compound & case & functional & remark & result \\
\hline
NH2/H-terminated GaN(10-10) (one NH2 on each surface Ga, one H on each surface N) & band of the antisymmetric N-H stretch of weakly hydrogen-bonded NH2 bonded to Ga and Hf (one mode per cell) at the reacting site after the step N-H* + HfCl4 → N-HfCl3* + HCl, lateral cell size 1.0 nm² & DFT (PBEsol) & not checked against measurements; the product may have lower forms; rough, from few k-points & sum of the two in-plane components of the infrared intensity per cell 26 km/mol \\
gaseous PbCl4 & name: lead tetrachloride & G0W0@ωB97X-D3(BJ)//ωB97X-D3(BJ) & - & binding energy of the occupied level numbered 1 from the HOMO, degenerate sets counted once 12.4 eV \\
beta-gallium oxide & Sr replacing Ga, charge 0, spin 1/2, on the Ga site with 6 O at a mean 2.00 Å, about C1 symmetry, nucleus: Ga with 4 O at 1.82 to 1.86 Å, 2.92 Å from the atom with the most spin & PBEsol on HSE06 geometries & a lower, rearranged state exists & e²qQ/h for ⁶⁹Ga 12.8 MHz; net spin within the atom's Voronoi cell -0.003 electrons \\
bare (111)-oriented copper surface & surface Cu atom (bonded to 9 Cu, and to Ge of the adsorbate; level with the adsorbate-free surface's top heavy atom) beside intact adsorbed GeCl2, 1.14 nm⁻² coverage & PBEsol ΔSCF on r2SCAN+rVV10 geometries & its lab check passed, but had no case like this; at best metastable, as a reacted form is lower & Cu 2p3/2 core-level binding energy (CLBE, Fermi-level reference, aligned to one measured peak) 933.03 eV; ΔBE(Cu 2p3/2) vs. the substrate peak 0.22 eV \\